Simulation summary

We ran LDA on gallium monophosphide ((001) biaxial strain, ε = -1.2%) and found that its directionally averaged hole effective mass (harmonic mean) is 0.201 m₀. Measurements on unstrained GaP (zincblende, F-43m) find a hole mass of 0.5 m_e (300 K).

When tetragonal Sr<sub>4</sub>H<sub>4</sub>BrCl<sub>3</sub> (I4mm) is calculated with PBEsol, the directionally averaged hole effective mass (harmonic mean) is 0.858 m₀, the shear modulus (VRH average) is 24.50 GPa, the VRH Young's modulus is 61.55 GPa, the frequency of the highest optical mode at Γ in the computed cell is 948.1 1/cm, the mixing enthalpy with respect to P4/nmm SrHCl and P4/nmm SrHBr is 5.623 meV/atom and the Poisson's ratio (Hill) is 0.256.

When YGaN2 (P-4m2) (+1.5% biaxial strain in the (110) plane) is calculated with PW91, the directionally averaged hole effective mass (harmonic mean) is 1.479 m₀, the energy difference ΔE with respect to the unstrained lattice is 2.189 meV/atom and the avg. in-plane stress (+ = tension) is 1.508 GPa.

We ran revPBE on cubic diamond (carbon) ((001) biaxial strain, ε = -0.8%) and found that its directionally averaged hole effective mass (harmonic mean) is 0.340 m₀. When C (diamond, Fd-3m) is measured, the hole mass is 1.1 m_e (single crystal, effective mass from Hall data, natural p-type, Hall measurements).

We ran PBEsol on MgZnSe2 (R3m) and found that its directionally averaged hole effective mass (harmonic mean) is 0.298 m₀, its shear modulus (VRH average) is 19.94 GPa, its VRH Young's modulus is 53.41 GPa, its elastic modulus C<sub>11</sub> is 87.79 GPa and its elastic modulus C<sub>12</sub> is 40.85 GPa.

When tetragonal MgZnO<sub>2</sub> (P4/mmm) is calculated with MS2, the directionally averaged hole effective mass (harmonic mean) is 0.740 m₀.

We ran r2SCAN on tetragonal InBN<sub>2</sub> (P-4m2) and found that its directionally averaged hole effective mass (harmonic mean) is 0.351 m₀.

When trigonal BeCdSSe (P3m1) ((0001) biaxial strain, ε = -2.25%) is calculated with PBEsol, the directionally averaged hole effective mass (harmonic mean) is 0.307 m₀, the shear modulus (VRH average) is 27.74 GPa, the VRH Young's modulus is 73.54 GPa, the elastic modulus C<sub>11</sub> is 96.60 GPa and the elastic modulus C<sub>12</sub> is 48.67 GPa.